First-principles data

When VCu3 (Pm-3m) is calculated with HSE12, the net magnetic moment μ is 1.0 μB/atom.
We ran DFT-PBEsol on BaMn2P2O (P4/mmm) and found that its net magnetic moment μ is 0.0 μB/atom.
We ran DFT (LDA) on Rh3NiGa2 (Cmmm) and found that its net magnetic moment μ is 0.1 μB/atom.
We ran hybrid DFT (HSE06) on IrNi5 (Cmmm) (remark: doubtful: the cell isn't fully relaxed) and found that its net magnetic moment μ is 0.9 μB/atom.
When ZrCo2In (Immm) is calculated with hybrid DFT (HSE06), the net magnetic moment μ is 0.8 μB/atom.
We ran hybrid DFT (HSE06) on AgMnO2 (P2/c) (on the lattice of NaMnO2) and found that its net magnetic moment μ is 0.0 μB/atom.
When Ta3Cr (P4/mmm) (on the lattice of Ta3W) is calculated with BLYP (remark: doubtful: the cells may be in different spin or electronic states, so their differences needn't come from the stated change), the net magnetic moment μ is 0.3 μB/atom.
We ran LAK on L12 CrNi3 (Pm-3m) (-2% uniaxial strain along [001]) and found that its net magnetic moment μ is 1.1 μB/atom.
We ran DFT (r2SCAN) on B2 CoZr (Pm-3m) (remark: not the ground state) and found that its net magnetic moment μ is 0.5 μB/atom.
We ran hybrid DFT (HSE06) on Hf2ZrVN4 (Pmmm) and found that its net magnetic moment μ is 0.3 μB/atom.
We ran r²SCAN+SOC on V2Mo2SSe7 (P3m1) and found that its net magnetic moment μ is 0.2 μB/atom.
When Fe5Ge (P-3m1) is calculated with DFT (r2SCAN), the net magnetic moment μ is 2.2 μB/atom.
We ran r²SCAN+rVV10 on MnCuZn6 (P4/mmm) and found that its net magnetic moment μ is 0.4 μB/atom.
When Gd2BiO2 (I4/mmm) (-1% biaxial strain in the (001) plane) is calculated with PBEsol+SOC, the net magnetic moment μ is 2.8 μB/atom.
We ran r²SCAN+rVV10 on AlB2-type MnB2 (P6/mmm) (shear strain of +1.12% between the [0001] and [11-20] directions) and found that its net magnetic moment μ is 0.0 μB/atom. As measured, unstrained MnB2 (AlB2 type, P6/mmm) has a saturation moment per atom of 0.0633 μB.
We ran DFT (r2SCAN) on rhombohedral LaFeO3 (-2.4% (0001) biaxial strain) and found that its net magnetic moment μ is 0.9 μB/atom. In experiments on unstrained LaFeO3 (orthorhombic perovskite, Pnma), the saturation moment per atom is 0.0088 μB (single crystal, in a saturating field, weak ferromagnetic moment of canted antiferromagnet, bulk).
We ran DFT (r2SCAN) on ScZrCoZn (P4mm) (shear strain of +1.5% between the [001] and [100] directions) and found that its net magnetic moment μ is 0.2 μB/atom.
When MgV2Br6 (C2/m) (on the lattice of MgV2Cl6) is calculated with DFT (LDA), the net magnetic moment μ is 0.7 μB/atom.
We ran PBEsol+SOC on Ca2CoO3 (Immm) and found that its net magnetic moment μ is 0.2 μB/atom.
We ran rev-vdW-DF2 on VB2F8 (C2/m) and found that its net magnetic moment μ is 0.3 μB/atom.
When Ba2LaRuO6 (P-1) (+0.5% biaxial strain in the (100) plane) is calculated with TPSSh (remark: not the ground state), the net magnetic moment μ is 0.3 μB/atom.
When VPd2Ni (P4/mmm) (with the lattice vectors of VPd2Au) is calculated with PBEsol+SOC, the net magnetic moment μ is 0.0 μB/atom.
We ran DFT (r2SCAN) on Sr2Li2CoO2S2 (I4/mmm) (+1.5% uniaxial strain parallel to [001]) and found that its net magnetic moment μ is 0.3 μB/atom.
When Cr2MoMn (R-3m) is calculated with SCAN+rVV10 (remark: doubtful), the net magnetic moment μ is 0.2 μB/atom.